HSE06 + spin-orbit coupling predicts that the interface of In0.875Al0.125As0.4375Sb0.5625 with AlxGa1−xSb (x = 0.75), coherently strained to (001)-oriented GaSb has a conduction-band offset (second layer minus the first layer) of 0.928 eV, a valence-band offset (first layer minus the second layer) of 0.166 eV, a theoretical Eg(first layer) of 0.256 eV and a theoretical Eg(second layer) of 1.35 eV.
r2SCAN+rVV10 gives LaPd3(110) on a tantalum(110) substrate, coincidence cell 2 an interface separation energy of 4.18 J/m², a minimum distance across the interface d_min of 2.53 Å and a contact potential difference Φ(film) − Φ(substrate) of -0.614 eV.
r2SCAN+rVV10 with HSE06 band edges predicts that P63/mmc WS2(0001) on P63mc CdS(0001)A has a valence-band offset (film minus the substrate) of 0.367 eV and a conduction-band offset (film minus the substrate) of -0.320 eV.
r2SCAN+rVV10 predicts that Ba3As14(011) on a molybdenum diselenide (0001) substrate has an interface separation energy of 0.142 J/m², a minimum distance across the interface d_min of 2.96 Å and an interface dipole of -0.270 eV.
r2SCAN gives Ta3VC4 (Pm-3m) an average volume per atom of 10.8 Å³/atom.
r2SCAN+rVV10 predicts that silver(111) on a vanadium aluminum carbide (0001) substrate has an interface separation energy of 3.57 J/m², a minimum distance across the interface d_min of 2.83 Å and a contact potential difference Φ(film) − Φ(substrate) of -0.425 eV.
r2SCAN+rVV10 with HSE06 band edges gives a tin monoxide/PtSTe van der Waals heterostructure a conduction-band offset (top layer minus the bottom layer) of 1.53 eV.
r2SCAN gives Ca2Au2Pb (P4/mbm) a K0 of 55 GPa.